First-principles data

| Crystal | Space group | System | Functional | Result |
|---|---|---|---|---|
| Co4Si | No. 87 | -0.5% uniaxial strain parallel to [001] | MACE-MPA-0 (machine-learned potential) | lowest Γ-point phonon frequency excluding acoustic modes (imaginary reported as negative) 169.0 1/cm |
| La2MgZnN | No. 123 | under 3 GPa | HISS | lowest Γ-point phonon frequency excluding acoustic modes (imaginary reported as negative) -88.17 1/cm |
| CaRuIrAs2 | I-4m2 | - | PBEsol | lowest Γ-point phonon frequency excluding acoustic modes (imaginary reported as negative) 108.2 1/cm |
| Pb2In2STe4 | No. 160 | - | r2SCAN+rVV10 | lowest Γ-point phonon frequency excluding acoustic modes (imaginary reported as negative) 15.90 1/cm |
| ordered In0.75Al0.25P0.5As0.5 | No. 38 | +0.5% uniaxial strain parallel to [001] | r2SCAN | lowest Γ-point phonon frequency excluding acoustic modes (imaginary reported as negative) 47.56 1/cm |
| TiSi4C5 | I-4 | +2.4% biaxial strain in the (001) plane | PBEsol | lowest Γ-point phonon frequency excluding acoustic modes (imaginary reported as negative) 284.1 1/cm; mean clamped-ion dielectric constant 9.947; orientationally averaged refractive index in the long-wavelength limit 3.154; refractive index difference ne − no -0.044 |
| Ba2N2Te | No. 12 | - | PBEsol | lowest Γ-point phonon frequency excluding acoustic modes (imaginary reported as negative) 71.84 1/cm |
| ordered Ta1.5Nb0.5W3Ti | No. 71 | - | r2SCAN | lowest Γ-point phonon frequency excluding acoustic modes (imaginary reported as negative) 111.5 1/cm |
| Be2CdZnO4 | P3m1 | - | PBEsol | lowest Γ-point phonon frequency excluding acoustic modes (imaginary reported as negative) 38.46 1/cm |
| ZrRhPdAu | No. 47 | -0.8% uniaxial strain parallel to [010] | PBEsol | lowest Γ-point phonon frequency excluding acoustic modes (imaginary reported as negative) 120.1 1/cm |
| CdGa4P4Se | No. 160 | +1% uniaxial strain parallel to [0001] | r2SCAN | lowest Γ-point phonon frequency excluding acoustic modes (imaginary reported as negative) 38.15 1/cm; mean clamped-ion dielectric constant 9.081; orientationally averaged refractive index in the long-wavelength limit 3.013 |
| Al2InP3 | P6322 | -2.4% biaxial strain in the (10-10) plane | r2SCAN | lowest Γ-point phonon frequency excluding acoustic modes (imaginary reported as negative) -46.71 1/cm |
| Cd6S5Te | No. 156 | - | PET-OMat-S (machine-learned potential) | lowest Γ-point phonon frequency excluding acoustic modes (imaginary reported as negative) 22.19 1/cm; average κL at room temperature 4.052 W/(m·K); 300 K lattice thermal conductivity (LTC) transverse to the c axis 4.513 W/(m·K); κL along the c axis at room temperature 3.131 W/(m·K); average lattice thermal conductivity of the isotopically pure crystal at room temperature 4.151 W/(m·K) |
| CoB | Pnma | +0.8% biaxial strain in the (001) plane | HISS | lowest Γ-point phonon frequency excluding acoustic modes (imaginary reported as negative) 189.3 1/cm |
| AlZr2Ti | No. 123 | - | PET-MAD-S 1.6 (machine-learned potential) | lowest Γ-point phonon frequency excluding acoustic modes (imaginary reported as negative) 118.8 1/cm |
| Pt2NiGa | No. 123 | shear strain of +2.25% between the [001] and [100] directions | PBEsol | lowest Γ-point phonon frequency excluding acoustic modes (imaginary reported as negative) 72.03 1/cm |